First-principles data

Li₇Ag₂As₃ (I4̄m2)
functional: r²SCAN
electronic dielectric permittivity εel (r2SCAN meta-GGA): 11.30

Ga₃Te₄Cl (Cm)
functional: r²SCAN
electronic dielectric permittivity εel (r2SCAN meta-GGA): 7.54

Rh2O3 (Pbcn)
functional: r²SCAN
electronic dielectric permittivity εel (r2SCAN meta-GGA): 14.81

K₂TlCl₃ (P4/mmm)
functional: r²SCAN
electronic dielectric permittivity εel (r2SCAN meta-GGA): 3.23